Q: What does SevenNet-0 (machine-learned potential) give for Nb2OC (#44)?
A: The volume is 11.5 Å³ per atom.

Task: estimate the PBE result for Sr3SnHf2O9 (#65).
Answer: volume 14.1 Å³ per atom